With r²SCAN, we obtain for Ag4 Al2 Sr3 [#12] a wavelength (dip in reflectance) of 600 nm and a reflectance (dip in reflectance) of 62 %.
Calculations on Au2 Eu1 Sb2 Sr1 [#164] with r2SCAN+rVV10 yield an interband ε2 (3 eV) of 11 and an interband ε2 (5 eV) of 7.0.